Simulation summary

formula & space group & functional & average volume per atom [Å³ per atom] \\
\hline
NbS3SeTi & P3m1, #156 & optB88-vdW & 20.5 \\